Simulation summary

r2SCAN run on huntite-type Al3B4DyO12, (10-11)-oriented surface finished: surface formation energy = 1.05 J/m²
r²SCAN+U run on rhombohedral Co3AlO6 (cobalt aluminum oxide) (R3) finished: formation energy from the elements = -1.72 eV per atom